Calculated properties

| crystal | case | functional | remark | result |
|---|---|---|---|---|
| a-SiO2 slab with 4.1 surface OH per nm² | reaction [C5H13O2Si]* + Ru(chd)(CO)3 → [C5H13O2Si]Ru(chd)(CO)2* + CO (Ru(chd)(CO)3 = tricarbonyl(1,3-cyclohexadiene)ruthenium) at a full inhibitor layer of trimethoxy(propyl)silane (bound by Si(nPr)(OMe)3 + H* → SiC5H13O2* + CH4O; 2.8 per nm²), lateral cell area 1.45 nm², under 10 Pa of gas | transition-state theory on ωB97M-V//r2SCAN+rVV10 | not checked against measurements; one patch of a glass that a learned potential made; the slab has a lower form; with estimated vibrations | Arrhenius activation energy for product desorption into the gas phase at 250 °C 0.11 eV; 250 °C desorption rate constant of the gaseous product, as log10(k/s⁻¹) 11.0 |
| a-Si3N4 with an areal density of 4.3 per nm² for NH2 and 4.3 per nm² for NH | reaction C5H7O2* + H2 → Hacac + H* at a full inhibitor layer of acetylacetone (enol) (bound by Hacac + NH2* → C5H7O2* + NH3; 3.4 per nm²), lateral cell area 1.16 nm², under 10 Pa of gas | transition-state theory on r2SCAN+rVV10 | this method missed its lab check on layers' densities and losses; its edge-sharing tetrahedra may be unusually reactive; one patch of a glass that a learned potential made; the slab has a lower form | Arrhenius activation energy for product desorption into the gas phase at 250 °C 0.59 eV; base-10 logarithm of the Arrhenius A factor for release of the gaseous product from the surface, in s⁻¹, at 250 °C 17.1; 250 °C desorption rate constant of the gaseous product, as log10(k/s⁻¹) 11.5 |